Computed values

Within r²SCAN+rVV10, the band of the rock of CH3 bonded to C (mixed with the C-C stretch of CH3 bonded to C; N-C stretch of CH2 bonded to C and N; the 3rd highest in wavenumber of 4 such; 3 modes per cell) at the reacting site after the step Hf(NEtMe)4 → Hf(NEtMe)3* + NEtMe* on bare α-quartz SiO2(0001), closed by siloxane bridges (1.4 nm² cell) (remark: the product may have lower forms) is found to have a fraction of the band's vibrational character from the assigned motion of 21 %.